{"compound": "ruthenium monosilicide", "space_group": "Pm-3m, #221", "system": "Pt diffusion via vacancies, on Ru's site, paired with a vacancy of Ru", "method": "DFT-r2SCAN", "remark": "this method missed its lab check; may not be converged with the cell's size; an upper bound", "activation energy of diffusion at a fixed vacancy concentration [eV]": 3.64}
{"compound": "vanadium nitride", "space_group": "P-6m2, #187", "system": "Rh diffusion via vacancies, on V's site, paired with a vacancy of V, rich limits set by the pure elements or spontaneous vacancies, ignoring other compounds", "method": "DFT-r2SCAN", "remark": "this method missed its lab check; diffusion in real samples may be far faster", "activation energy of diffusion with equilibrium vacancies (V-rich) [eV]": 6.76, "activation energy of diffusion with equilibrium vacancies (N-rich) [eV]": 4.05}
{"compound": "single Ti interstitial in silicon-rich amorphous SiN:H with 13% H content", "system": "charge 0, mean over cells", "method": "DFT-r2SCAN", "remark": "the glass is a bond-switching model; an electronic state is unsure", "net spin moment (at the transition state of migration) [μB]": 1, "distance from Ti to its nearest atom (at the transition state of migration) [Å]": 1.92, "strain energy of the glass (at the transition state of migration) [eV]": 8.73}
{"compound": "cobalt disilicide", "space_group": "Fm-3m, #225", "system": "argon atoms randomly occupying cobalt lattice sites, 2.9 per 100 lattice sites, or 9% of the Co sites, atoms at rest, averaged over directions", "method": "PBEsol + Kubo-Greenwood", "remark": "many defects may have changed form on relaxing", "residual resistivity [μΩ cm]": 89.4, "residual resistivity per defect concentration [μΩ cm per % of sites]": 31}
{"compound": "clean Ni(111)", "system": "ordered monolayer of the thiol C6HF5S (R-SH → RS* + ½ H2, R = pentafluorophenyl), 3.21 molecules per nm², 2 per cell", "method": "optB88-vdW on rev-vdW-DF2 geometries", "remark": "not checked against measurements; noisy by about 0.05 eV", "work function of the uncoated surface [eV]": 5.38}
{"compound": "Ge(100)-(2×1):Cl (one Cl on each dimer atom) with 3.1 Cl per nm² replaced by F", "system": "reaction Cl(surface) + 1/2 F2(g) → F(surface) + 1/2 Cl2(g), 1.28 nm² cell", "method": "RPBE//r2SCAN+rVV10", "remark": "r2SCAN+rVV10 missed its lab check on metals", "mean reaction energy (from zero up to this coverage) [eV]": -1.55}
{"compound": "WSe2 (2H polytype, P63/mmc) containing 3.2×10²⁰ Sb atoms per cm³ on 1% of its Se lattice sites", "system": "bulk layered crystal, periodic array of neutral dopants, at the undoped r2SCAN+rVV10 lattice, no spin-orbit coupling", "method": "TASK on r2SCAN+rVV10 geometries", "remark": "not checked against measurements", "band velocity relative to the undoped band's (corrected for the array's band folding, at the Fermi surface)": 0.95, "spectral weight kept by the unfolded band (at the Fermi surface) [%]": 88, "share of the band on Sb (at the Fermi surface) [%]": 3.1, "share of the band on the replaced atom before doping (at the Fermi surface) [%]": 0.3}
{"compound": "tetragonal strontium titanate", "space_group": "I4/mcm, #140", "system": "Na-Sc pair (NaSr–ScTi), charge -1, spin 1/2, about C1 symmetry, nucleus: Sc with 6 O at 2.03 to 2.09 Å, part of the defect, 4.32 Å from the atom with the most spin", "method": "DD-PBE0 on HSE06 geometries", "remark": "not checked against measurements; this charge is never the stable one; some of the distortion may be the host's own", "quadrupole coupling eQVzz/h of ⁴⁵Sc [MHz]": 5.54}
{"compound": "rhodium", "space_group": "Fm-3m, #225", "system": "He interstitial at the 1/2⟨110⟩ edge dislocation, Burgers vector 1/2⟨110⟩, line along ⟨112⟩, glide plane (111), one defect per 9.3 Å of line", "method": "DFT-PBEsol", "distance from He to its nearest atom (in the bulk) [Å]": 1.78, "Löwdin charge of He (in the bulk) [e]": 0.20}
{"compound": "copper", "space_group": "Fm-3m, #225", "system": "pair of substitutional Al and W atoms on the Cu sublattice, 108-site supercell, 4.42 Å apart, on lattice sites 4.37 Å apart, sharing 2 host neighbours", "method": "DFT-r2SCAN", "change in the relaxation volume on pairing [Å³]": 0.0, "largest displacement of a host atom [Å]": 0.05, "Bader charge of Al [e]": 1.76, "shortest Al-Cu distance [Å]": 2.53, "displacement of Al off the lattice site [Å]": 0.03, "Bader charge of W [e]": 0.55}
{"compound": "Si2Cl6 on the Si-terminated tetragonal MoSi2(112) surface at an initial Br coverage of 4.8 atoms/nm²", "system": "1.24 nm² cell", "method": "rev-vdW-DF2", "net Bader charge on the adsorbate [e]": -0.01, "work function change on adsorption [eV]": 0.01, "highest harmonic wavenumber of the adsorbate [cm-1]": 594}
{"compound": "SiO2 on Si(001) under 1.5% biaxial tension", "system": "Si vacancy (charge +1; spin moment 1 μB; 7.6 Å into the Si from the interface; nearest its centre are Si at 2.0 Å, Si at 2.1 Å and Si at 2.5 Å) in a stack", "method": "PBEsol on HSE06 geometries", "remark": "atoms' shifts narrowly missed their lab check; one small model of the interface", "initial-state Si 2p binding-energy shift caused by the defect (one atom 4.4 Å from the defect's centre) [eV]": 0.26}